First-principles data

| Crystal | System | Theory | Remark | Result |
|---|---|---|---|---|
| the reaction Ta(NH2)I4* → Ta(NH)I4* + H* on N-terminated ε-TaN(10-11) | - | rev-vdW-DF2 | this method puts whole depositions too far uphill | reaction energy (each species adsorbed separately) -1.00 eV |
| hydrogenation of hfac* by HCOOH* to hfacH* and HCOO* on Ir(111) | Hhfac: hexafluoroacetylacetone (enol), hfac: hexafluoroacetylacetonate | rev-vdW-DF2 | not checked against measurements | reaction energy (each species adsorbed separately) -0.65 eV |
| SiBrI<sub>2</sub>_ads → SiBrI_ads + I_ads on silicon-terminated TiSi<sub>2</sub>(111) with the C54 structure | - | r²SCAN+rVV10//rev-vdW-DF2 | not checked against measurements | reaction energy (each species adsorbed separately) -0.21 eV |
| amorphous SiO2 with 4.1 OH per nm² | reaction Ru(tmm)(CO)3 → Ru(tmm)(CO)2* + CO (Ru(tmm)(CO)3 = tricarbonyl(trimethylenemethane)ruthenium) at a full inhibitor layer of 2,2,6,6-tetramethyl-3,5-heptanedione (enol) (bound by Hthd + OH* → C11H19O2* + H2O; 1.4 per nm²), less one molecule per cell,, 1.45 nm² cell | HSE06-D3(BJ)//r²SCAN+rVV10 | not checked against measurements; one patch of a glass that a learned potential made; the slab has a lower form | reaction energy (from the separated reactants to the adsorbed products) 0.46 eV; reaction energy (from the separated reactants to the separated products) 0.76 eV |
| the reaction Mo(OH)* + H* → Mo* + H2O* on Si-terminated hexagonal MoSi2(10-11) | - | r²SCAN+rVV10//rev-vdW-DF2 | this method puts whole depositions too far uphill | reaction energy (each species adsorbed separately) 1.85 eV |
| reaction Co(tmeda)* → Co* + tmeda* on Si-terminated CoSi2(111) precovered with 2.7 Co per nm² | 1.12 nm² cell, tmeda: tetramethylethylenediamine | RPBE//rev-vdW-DF2 | this method puts whole depositions too far uphill | reaction energy (each species adsorbed separately) -0.03 eV |
| loss of one H atom from adsorbed CH<sub>2</sub>C to the Mo(111) surface, leaving CHC* and H* | - | optB88-vdW//rev-vdW-DF2 | not checked against measurements | reaction energy (each species adsorbed separately) -0.56 eV |
| the reaction C6H6* → cyclo[CCHCHCHCHCH]* + H* on W(110) | - | rev-vdW-DF2 | not checked against measurements | reaction energy (each species adsorbed separately) -0.04 eV |
| CH<sub>3</sub>N(C)CHC(a) → CH<sub>3</sub>NC(a) + CHC(a), CoAl(110), Al/Co termination | - | r²SCAN+rVV10//rev-vdW-DF2 | not checked against measurements; the energy of spin polarization is rev-vdW-DF2's; the program warned about an electronic state; the slab's lower magnetic state isn't used | reaction energy (each species adsorbed separately) 0.09 eV |
| the reaction CH2CH* + O* → C2H2* + OH* on Ru(0001) | - | rev-vdW-DF2 | not checked against measurements | reaction energy (each species adsorbed separately) 0.18 eV |
| the reaction CH2CHC* → CHCHC* + H* on Si-terminated Mo3Si(110) | - | RPBE//rev-vdW-DF2 | not checked against measurements | reaction energy (each species adsorbed separately) 0.27 eV |
| amorphous Al<sub>2</sub>O<sub>3</sub> film surface with an areal OH density of 7.2/nm² | reaction O-H* + HfCl4 → O-HfCl3* + HCl at a full inhibitor layer of bis(dimethylamino)dimethylsilane (bound by SiMe2(NMe2)2 + H* → SiC4H12N* + C2H7N; 1.8 per nm²), 1.11 nm² supercell | optB88-vdW//r²SCAN+rVV10 | not checked against measurements; one patch of a glass that a learned potential made; the separated products may be too high; the slab has a lower form | reaction energy (from the separated reactants to the separated products) -0.05 eV |
| transfer of one hydrogen atom from adsorbed Mo(NH<sub>2</sub>)Cl<sub>3</sub> to the Mo/N-terminated β-Mo<sub>2</sub>N(001) surface to leave adsorbed Mo(NH)Cl<sub>3</sub> | - | r²SCAN+rVV10//rev-vdW-DF2 | this method puts whole depositions too far uphill; may include the slab's own magnetism; the program warned about an electronic state | reaction energy (each species adsorbed separately) 0.32 eV |
| scission of Al(CH<sub>3</sub>)<sub>2</sub>ClF* into Al(CH<sub>3</sub>)<sub>2</sub>Cl* and F* on γ-TiAl(110) terminated by Al | - | RPBE//rev-vdW-DF2 | this method puts whole depositions too far uphill | reaction energy (each species adsorbed separately) 0.66 eV |
| surface reaction cyclo[CH(SiH<sub>3</sub>)CHCHCHCH](ads) → cyclo[CH(SiH<sub>2</sub>)CHCHCHCH](ads) + H(ads) on PtSi(011) (Si termination, b < a < c setting) | - | rev-vdW-DF2 | not checked against measurements | reaction energy (each species adsorbed separately) -0.92 eV |
| CO* -> C* + O* on Al-terminated Al<sub>3</sub>Ti(110) | - | rev-vdW-DF2 | not checked against measurements | reaction energy (each species adsorbed separately) -1.20 eV |
| loss of one H atom from adsorbed SiH<sub>2</sub>Cl<sub>2</sub> to the Rh(211) surface, leaving SiHCl<sub>2</sub>* and H* | - | rev-vdW-DF2 | not checked against measurements | reaction energy (each species adsorbed separately) -1.75 eV |
| reaction Ni(CH2CCH2)(Cp)* → Ni(Cp)* + CH2CCH2* on Si-terminated NiSi2(111) | - | rev-vdW-DF2 | this method puts whole depositions too far uphill | reaction energy (each species adsorbed separately) -0.63 eV |
| the reaction CH3NC(CH3)NCH2* → CH3NC(CH3)NCH* + H* on Ni(111) | - | rev-vdW-DF2 | not checked against measurements | reaction energy (each species adsorbed separately) -0.09 eV |
| clean Ge(001)-2x1 | reaction 2 Bi (top layer) → Bi2(g) + a dimer vacancy (desorption of a group V dimer) at the two atoms of one dimer (bare Bi and bare Bi), 2.56 nm² surface cell | HSE06-D3(BJ)//r²SCAN+rVV10 | not checked against measurements; its electronic state is in doubt | reaction energy (to the separated products) 5.94 eV |
| the reaction NiCp(NO)* + H* → Ni(NO)* + CpH* on Ni/Si-terminated NiSi(111) | - | r²SCAN+rVV10//rev-vdW-DF2 | this method puts whole depositions too far uphill | reaction energy (each species adsorbed separately) -0.07 eV |
| amorphous HfO2 with 6.7 OH per nm² | reaction Hf(MeCp)2Me2 → Hf(MeCp)2Me* + Me* (Hf(MeCp)2Me2 = dimethylbis(methylcyclopentadienyl)hafnium), 1.19 nm² cell | r²SCAN+rVV10 | not checked against measurements; one patch of a glass that a learned potential made; other bonds change too | reaction energy (from the separated reactants to the adsorbed products, with the surface annealed) -1.11 eV |
| CoSi(100) surface reaction SiI<sub>2</sub>N(C(CH<sub>3</sub>)(NCH(CH<sub>3</sub>)<sub>2</sub>))(CH(CH<sub>3</sub>)<sub>2</sub>) → SiIN(C(CH<sub>3</sub>)(NCH(CH<sub>3</sub>)<sub>2</sub>))(CH(CH<sub>3</sub>)<sub>2</sub>) + I (Co/Si termination, all species adsorbed) | - | optB88-vdW//rev-vdW-DF2 | not checked against measurements | reaction energy (each species adsorbed separately) -0.44 eV |
| amorphous Si<sub>3</sub>N<sub>4</sub> with surface densities of 4.3 NH<sub>2</sub> and 4.3 NH per nm² | reaction ZrCp(NMe2)3 → ZrC11H23N3* (in which the surface's N-Si bond parts; ZrCp(NMe2)3 = (cyclopentadienyl)tris(dimethylamido)zirconium), 1.16 nm² supercell | r²SCAN+rVV10 | not checked against measurements; its edge-sharing tetrahedra may be unusually reactive; one patch of a glass that a learned potential made; other bonds change too; the slab has a lower form | reaction energy (from the separated reactants to the adsorbed products, with the surface annealed) -1.54 eV |
| Cl transfer from adsorbed SiCl<sub>2</sub>OC(CH<sub>3</sub>)(CHC(CH<sub>3</sub>)(O)) to the Si-terminated IrSi(011) surface (lattice constants b < a < c) to give SiClOC(CH<sub>3</sub>)(CHC(CH<sub>3</sub>)(O))* and Cl* | - | optB88-vdW//rev-vdW-DF2 | not checked against measurements | reaction energy (each species adsorbed separately) -0.94 eV |
| Al(C<sub>2</sub>H<sub>5</sub>)<sub>2</sub>F(a) → Al(C<sub>2</sub>H<sub>5</sub>)F(a) + C<sub>2</sub>H<sub>5</sub>(a), IrAl(110), Al/Ir termination | - | RPBE//rev-vdW-DF2 | this method puts whole depositions too far uphill | reaction energy (each species adsorbed separately) -0.43 eV |
| hydroxylated bixbyite In<sub>2</sub>O<sub>3</sub>(111) (3.4 bridging OH nm⁻²) | reaction O-InMe2* + O → O-InMe(CH2)* + OH (hydrogen abstraction by a radical; following O-H* + InMe3 → O-InMe2* + CH4; the grafted In is bonded to one O and one OH of the surface), 1.78 nm² surface cell | RPBE//r²SCAN+rVV10 | not checked against measurements | reaction energy (from the separated reactants to the separated products) -0.20 eV |
| reaction Hf(N(CH3)2)* → Hf* + N(CH3)2* on Si-terminated HfSi(210) (axes b < c < a) | - | optB88-vdW//rev-vdW-DF2 | this method puts whole depositions too far uphill | reaction energy (each species adsorbed separately) 1.01 eV |
| amorphous Ta<sub>2</sub>O<sub>5</sub> film surface with an areal OH density of 4.7/nm² | reaction O-H* + Si(nPr)(OMe)3 → O-Si(nPr)(OMe)2* + MeOH (Si(nPr)(OMe)3 = trimethoxy(propyl)silane), 1.27 nm² supercell | ωB97M-V//r²SCAN+rVV10 | not checked against measurements; one patch of a glass that a learned potential made; the slab has a lower form | reaction energy (from the separated reactants to the separated products, with the surface annealed) -1.37 eV |
| Si0.5Ge0.5(100)-(2×1), with one F on each dimer atom | etch step (*Ge)SiF3 + F2(g) → *GeF + SiF4(g) (F2 breaking the last Si-Ge back bond; once the site has reacted with 2 F2), at a site where one Si atom starts bonded to F at 1.56, F at 1.59, F at 1.59, Ge at 2.36 Å, 1.22 nm² cell | ωB97M-V//r²SCAN+rVV10 | not checked against measurements; one random arrangement of the alloy | reaction energy (from the separated reactants to the separated products) -6.82 eV |
| the reaction Ti(CH3CH(CH3)O)* + H* → Ti* + CH3CH(CH3)OH* on N/Ti-terminated TiN(100) | - | rev-vdW-DF2 | this method puts whole depositions too far uphill | reaction energy (each species adsorbed separately) 1.39 eV |
| surface reaction Ta(CH<sub>3</sub>)<sub>2</sub>_ads → Ta(CH<sub>3</sub>)_ads + CH<sub>3</sub>_ads on Al<sub>3</sub>Ta(110), Al termination | - | r²SCAN+rVV10//rev-vdW-DF2 | this method puts whole depositions too far uphill | reaction energy (each species adsorbed separately) 0.65 eV |